Computed values

* LuZn$_{3}$ (#62), r2SCAN-optimized geometry with lattice parameters b < a < c: LAK Sharvin conductance per unit area through the (001) plane 0.327 ×10¹⁵ S/m², Sharvin conductance per unit area through the (100) plane 0.472 ×10¹⁵ S/m², Sharvin conductance per unit area through the (010) plane 0.527 ×10¹⁵ S/m², Sharvin conductance per unit area through the (110) plane 0.521 ×10¹⁵ S/m², Sharvin conductance per unit area through the (101) plane 0.466 ×10¹⁵ S/m², Sharvin conductance per unit area through the (011) plane 0.509 ×10¹⁵ S/m²
* selenium–cesium neutral-atom pair in isolation, lowest-energy electronic solution found, classical scattering integral over the repulsive part of the pair potential, energy as E$_{CM}$: scalar-relativistic ωB97M-V (remark: not checked against measurements) elastic momentum-transfer cross section Q$_{m}$ at 100 eV 5.46 Å², elastic momentum-transfer cross section Q$_{m}$ at 300 eV 3.33 Å², elastic momentum-transfer cross section Q$_{m}$ at 1000 eV 1.80 Å², elastic momentum-transfer cross section Q$_{m}$ at 3000 eV 0.938 Å²
* the gas-phase dissociative ionization e⁻ + C5Me5 → C9H12 (SMILES CC1=C(C)C(C)=C(C)[C]1) + CH3⁺ + 2 e⁻, parent molecule: pentamethylcyclopentadienyl radical: ωB97M-V//ωB97X-D3(BJ) (remark: not checked against measurements) thermochemical threshold at 0 K 14.28 eV
* gas-phase reaction [BH2(NEt2)]2 → 2 BH2(NEt2): a collision-limit estimate on ωB97M(2)//PBE0-D3(BJ) (remark: not checked against measurements) log10 of the upper limit to the high-pressure-limit rate constant (s⁻¹) at 200 °C 11.7
* α-cristobalite SiO$_{2}$(101) with 4.9 F atoms per nm², ligand transfer F* + AlCl(CH3)2 → Cl* + AlF(CH3)2, which hands Cl to a top Si atom (originally bonded to 3 O and 1 F), surface unit cell of 1.63 nm²: HSE06-D3(BJ)//r2SCAN+rVV10 (remark: not checked against measurements) E$_{ads}$ before reaction (negative = bound) -0.60 eV, ΔE$_{rxn}$ (separated reactants → separated products) 0.27 eV
* alpha-alumina, Ga$_\text{Al}$–O$_\text{i}$, charge 0, C1 symmetry, atom: the defect's O, with 1 O and 2 Al as neighbours: r2SCAN meta-GGA single-atom spring constant k$_{max}$ along the stiffest direction with all other atoms clamped 34.3 eV/Å², middle eigenvalue of the on-site force-constant matrix with all other atoms held fixed 17.2 eV/Å², minimum principal value of the onsite force-constant tensor Φ$_{ii}$ (all other atoms clamped) 10.9 eV/Å²
* tetragonal lead titanate, Al$_\text{Ti}$: DD-RSH-CAM (remark: this method missed its lab check on levels) PL band width W(300 K) for electron capture by the 0 state 0.61 eV
* vapor-phase conversion of ZrCl$_{4}$ and AlH(CH$_{3}$)$_{2}$ into ZrHCl$_{3}$ and Al(CH$_{3}$)$_{2}$Cl by exchange of ligands: collision-limit rate theory on ωB97M-V//ωB97X-D3(BJ) (remark: not checked against measurements; no saddle was found, and the real rate may be far lower) log10 of an upper bound on the fraction of collisions that lead to reaction at 100 °C in the high-pressure limit -2.4, log10 of an upper bound on the fraction of collisions that lead to reaction at 200 °C in the high-pressure limit -1.8, log10 of an upper bound on the fraction of collisions that lead to reaction at 300 °C in the high-pressure limit -1.3, log10 of an upper bound on the fraction of collisions that lead to reaction at 400 °C in the high-pressure limit -1.0
* polar Pca2₁ ZrO$_{2}$ with cation-site fractions of 6.25% La and 3.12% W, σ = 0, Zr$_{29}$La$_{2}$WO$_{64}$ SQS (one configuration), monodomain, direction 1 = longest axis, direction 3 = +P defined from the fluorite structure: r2SCAN+rVV10 (remark: not checked against measurements) C$_{11}$ 319 GPa, C$_{22}$ 363 GPa, C$_{33}$ 347 GPa, C$_{23}$ 121 GPa, C$_{13}$ 97 GPa, C$_{12}$ 128 GPa
* an isolated pair of neutral Rb and In atoms, lowest electronic state found, spin-unrestricted: scalar-relativistic PBE0 (remark: unlike r2SCAN's) number of excess majority-spin electrons at a distance of 0.5 Å 2
* clean (110) surface of molybdenum, surface Mo atom (bonded to H and 10 Mo, and to 2 C of the adsorbate; 0.1 Å above the adsorbate-free surface's top heavy atom) beside reacted AlEt3 (split into C4H10Al (on Mo) and C2H5 (on Mo)), adsorbed at an areal density of 0.89/nm²: r2SCAN on r2SCAN+rVV10 geometries (remark: other products may be lower) ground-state Bader charge of Mo 0.21 e, Bader charge of Mo with the core hole (hole charge included) -0.22 e
* a 2-atom Ag cluster on bare InP(110), lowest form found, unreacted with the surface: r2SCAN+rVV10 (remark: this method missed its lab check) per-atom dissociation energy of the supported cluster into isolated adatoms 0.51 eV, binding energy of one atom to the rest of the adsorbed cluster, relative to an isolated adatom (positive if bound) 1.02 eV, formation energy per metal atom (reference: bulk metal) 0.70 eV, E$_{b}$/n relative to isolated gas-phase atoms (positive = bound) 2.47 eV